r²SCAN ΔSCF on r²SCAN+rVV10 geometries gives an F atom (bonded to Si of the surface) of reacted HF (split into F (on Si) and H (on C)) on 4H-SiC (11-20), clean (surface coverage 0.93 nm⁻²) (remark: not checked against measurements; other products may be lower) a core-level F 1s binding-energy shift (relative to F bonded to H in gaseous HF) of -3.70 eV, an initial-state part of the F 1s shift (relative to F bonded to H in gaseous HF) of -0.24 eV and a final-state (screening) part of the F 1s shift (relative to F bonded to H in gaseous HF) of -3.46 eV. r²SCAN ΔSCF on r²SCAN+rVV10 geometries gives an F atom (bonded to C; one of 2 alike) of intact adsorbed CF2 on pristine copper (111) substrate (surface coverage 1.14 nm⁻²) (remark: not checked against measurements) a core-level F 1s binding-energy shift (relative to F bonded to C in gaseous CF2, after adding the adsorbate-free surface's work function) of -4.78 eV, an initial-state part of the F 1s shift (relative to F bonded to C in gaseous CF2, after adding the adsorbate-free surface's work function) of -0.78 eV and a final-state (screening) part of the F 1s shift (relative to F bonded to C in gaseous CF2, after adding the adsorbate-free surface's work function) of -4.00 eV. PBEsol ΔSCF on r²SCAN+rVV10 geometries gives an F atom (bonded to 3 Co of the surface; one of 3 alike) of reacted ClF3 (split into Cl (on Co) and 3 × F (on Co)) on bare Co(0001) (coverage 1.19 per nm²) (remark: not checked against measurements; other products may be lower) a core-level F 1s binding-energy shift (relative to F bonded to Cl in gaseous ClF3, a mean over 3 such atoms, after adding the adsorbate-free surface's work function) of -4.23 eV. PBEsol ΔSCF on r²SCAN+rVV10 geometries gives an F atom (bonded to 2 Al of the surface) of reacted SF4 (split into S (on Al and Ni), 2 × F (on Al and Ni) and 2 × F (on Al)) on bare NiAl(110) (coverage 1.08 per nm²) (remark: not checked against measurements; other products may be lower) a core-level F 1s binding-energy shift (relative to F bonded to S in gaseous SF4, a mean over 4 such atoms, after adding the adsorbate-free surface's work function) of -4.06 eV. r²SCAN ΔSCF on r²SCAN+rVV10 geometries gives an F atom (in CHF2; bonded to C; one of 2 alike) of reacted CF2 (turned into CHF2 (with H from the slab, on C)) on CH3-terminated α-cristobalite SiO2(101) (4.9 Si-CH3/nm²) (surface coverage 0.61 nm⁻²) (remark: not checked against measurements; other products may be lower) a core-level F 1s binding-energy shift (relative to F bonded to C in gaseous CF2) of -3.65 eV, an initial-state part of the F 1s shift (relative to F bonded to C in gaseous CF2) of -2.53 eV and a final-state (screening) part of the F 1s shift (relative to F bonded to C in gaseous CF2) of -1.12 eV. r²SCAN ΔSCF gives In on Ge's site next to interstitial F in diamond-cubic Ge (Fd-3m) (at the measured lattice, charge 0, atom: F with 1 Ge at 1.85 Å and 1 In at 2.14 Å, part of the defect) (remark: such values missed their lab check, which had only other elements; one k-point can split like atoms by about 0.3 eV) a core-level F 1s binding-energy shift (relative to interstitial F at charge -1) of 2.95 eV, an initial-state part of the F 1s shift (relative to interstitial F at charge -1) of 2.47 eV and a final-state (screening) part of the F 1s shift (relative to interstitial F at charge -1) of 0.48 eV. PBEsol ΔSCF on r²SCAN geometries gives a Si_Hf-F_O pair in hafnon (HfSiO4) (charge -1, atom: F with 1 Si at 1.62 Å and 1 Hf at 2.36 Å, part of the defect) (remark: such values missed their lab check, which had only other elements) a core-level F 1s binding-energy shift (relative to F on O's site at charge +1) of -1.60 eV. HSE06 ΔSCF on r²SCAN+rVV10 geometries gives an F atom (in F5W; bonded to W; one of 5 alike) of the adsorbed product of the step O-H* + WF6 → O-WF5* + HF on AlN(10-10), with one OH on each top Al and one H on each top N (coverage 1.08 per nm²) (remark: not checked against measurements; the surface is metastable, as it has a lower form; the product may have lower forms) a core-level F 1s binding-energy shift (relative to F bonded to W in gaseous WF6) of -2.49 eV. r²SCAN ΔSCF predicts that a V_O-F_O pair in bixbyite Sc2O3 (charge -1, atom: F with 4 Sc at 2.14 to 2.55 Å and 4 O at 2.67 to 2.76 Å, part of the defect) (remark: such values missed their lab check, which had only other elements) has a core-level F 1s binding-energy shift (relative to F on O's site at charge +1) of -0.84 eV, an initial-state part of the F 1s shift (relative to F on O's site at charge +1) of -0.71 eV and a final-state (screening) part of the F 1s shift (relative to F on O's site at charge +1) of -0.13 eV. PBEsol ΔSCF on r²SCAN geometries gives F on O's site next to Si on Y's site in cubic Y2O3 (Ia-3) (charge +2, on the Y site with 6 O at 2.25 to 2.33 Å, atom: F with 3 Y at 2.25 to 2.30 Å and 3 O at 2.75 to 2.81 Å, part of the defect) (remark: such values missed their lab check, which had only other elements) a core-level F 1s binding-energy shift (relative to F on O's site at charge +1) of -0.23 eV. PBEsol ΔSCF on r²SCAN+rVV10 geometries gives an F atom (bonded to C; one of 3 alike) of intact adsorbed CF3 on bare NiSi(010), in the setting Pnma, whose b is the shortest axis (coverage 0.89 per nm²) (remark: not checked against measurements; the thin slab distorts; the surface is metastable, as it has a lower form; at best metastable, as a reacted form is lower) a core-level F 1s binding-energy shift (relative to F bonded to H in gaseous HF, after adding the adsorbate-free surface's work function) of -2.91 eV. r²SCAN ΔSCF on r²SCAN+rVV10 geometries predicts that an F atom (bonded to Al and Ru of the surface; one of 3 alike) of reacted hexafluorobutadiene (split into 3 × F (on Al and Ru) and C4F3 (on Al and Ru)) on bare RuAl(110) (coverage 1.00 per nm²) (remark: not checked against measurements; other products may be lower) has a core-level F 1s binding-energy shift (relative to F bonded to C in gaseous C4F6, a mean over 6 such atoms, after adding the adsorbate-free surface's work function) of -5.46 eV, an initial-state part of the F 1s shift (relative to F bonded to C in gaseous C4F6, a mean over 6 such atoms, after adding the adsorbate-free surface's work function) of -1.92 eV and a final-state (screening) part of the F 1s shift (relative to F bonded to C in gaseous C4F6, a mean over 6 such atoms, after adding the adsorbate-free surface's work function) of -3.54 eV. PBEsol ΔSCF on r²SCAN geometries gives Ca on Hf's site next to F on O's site in monoclinic HfO2 (P21/c) (charge -1, on the O site with 3 Hf at 2.04 to 2.14 Å, atom: F with 2 Hf at 2.09 to 2.21 Å, 1 Ca at 2.24 Å and 2 O at 2.47 to 2.62 Å, part of the defect) (remark: such values missed their lab check, which had only other elements) a core-level F 1s binding-energy shift (relative to F on O's site at charge +1) of -0.77 eV. HSE06 ΔSCF on r²SCAN+rVV10 geometries gives an F atom (bonded to Ga of the surface; F-surface Ga 1.74 Å) of reacted NF3 (split into N2 (with N from the slab, on Ga) and 3 × F (on Ga)) on clean GaN(10-10) (surface coverage 1.01 nm⁻²) (remark: not checked against measurements; other products may be lower) a core-level F 1s binding-energy shift (relative to F bonded to N in gaseous NF3) of -5.90 eV. HSE06 ΔSCF on r²SCAN+rVV10 geometries gives an F atom (in F5Mo; bonded to Mo, and to In of the surface; F-Mo 2.08 Å, F-surface In 2.12 Å) of reacted MoF6 (split into F5MoO (with O from the slab, on In) and F (on In)) on fluorinated (111) surface of cubic bixbyite In2O3 with 3.4 bridging F atoms per nm² (surface coverage 0.56 nm⁻²) (remark: not checked against measurements; other products may be lower) a core-level F 1s binding-energy shift (relative to F bonded to Mo in gaseous MoF6) of -2.86 eV. r²SCAN ΔSCF on r²SCAN+rVV10 geometries gives an F atom (bonded to C; one of 6 alike) of intact adsorbed hexafluorobutadiene on pristine iridium (111) substrate (surface coverage 0.98 nm⁻²) (remark: not checked against measurements) a core-level F 1s binding-energy shift (relative to F bonded to C in gaseous C4F6, a mean over 6 such atoms, after adding the adsorbate-free surface's work function) of -3.69 eV, an initial-state part of the F 1s shift (relative to F bonded to C in gaseous C4F6, a mean over 6 such atoms, after adding the adsorbate-free surface's work function) of -1.08 eV and a final-state (screening) part of the F 1s shift (relative to F bonded to C in gaseous C4F6, a mean over 6 such atoms, after adding the adsorbate-free surface's work function) of -2.61 eV. r²SCAN ΔSCF on r²SCAN+rVV10 geometries gives an F atom (bonded to Cl; accepting an H bond from N; one of 3 alike) of intact adsorbed ClF3 on (0001) surface of β-Si3N4 with NH2 and NH coverages of 6.0 and 6.0 nm⁻² (surface coverage 0.67 nm⁻²) (remark: not checked against measurements; at best metastable, as a reacted form is lower; less sure, as electrons probably drifted into a level that the hole pulls down) a core-level F 1s binding-energy shift (relative to F bonded to Cl in gaseous ClF3, a mean over 3 such atoms) of -5.15 eV and a final-state (screening) part of the F 1s shift (relative to F bonded to Cl in gaseous ClF3, a mean over 3 such atoms) of -1.93 eV. PBEsol ΔSCF on r²SCAN+rVV10 geometries gives an F atom (in F4W; bonded to W, and to W of the surface; F-W 1.99 Å, F-surface W 2.12 Å) of the adsorbed product of the step WF5* → WF4* + F* (earlier: WF6 dissociates at its bond to F) on bare W(110) (coverage 0.88 per nm²) (remark: not checked against measurements; the product may have lower forms) a core-level F 1s binding-energy shift (relative to F bonded to W in gaseous WF6, after adding the adsorbate-free surface's work function) of -3.15 eV. HSE06 ΔSCF on r²SCAN+rVV10 geometries gives an F atom (in F2S; bonded to S; one of 2 alike) of reacted SF4 (split into F2S (on Si) and 2 × F (on Si)) on 2×1-reconstructed Si(100) slab with both atoms of every dimer singly H-terminated (surface coverage 0.85 nm⁻²) (remark: not checked against measurements; other products may be lower) a core-level F 1s binding-energy shift (relative to F bonded to S in gaseous SF4, a mean over 4 such atoms) of -4.81 eV. HSE06 ΔSCF on r²SCAN+rVV10 geometries predicts that an F atom (in a molecule with no bond to the surface; bonded to C; one of 8 alike) of intact adsorbed octafluorocyclobutane on clean amorphous InGaZnO4 (surface coverage 0.86 nm⁻²) (remark: not checked against measurements; one small patch, and a learned potential made the glass) has a core-level F 1s binding-energy shift (relative to F bonded to C in gaseous C4F8) of -0.72 eV.